First-principles data

Q: What does r2SCAN+rVV10 give for SnHgLi2Te4 (I-42m)?
A: The compression modulus is 29 GPa.

Q: What does DFT-r2SCAN give for SnAlNi14 (P4/mmm)?
A: The compression modulus is 202 GPa.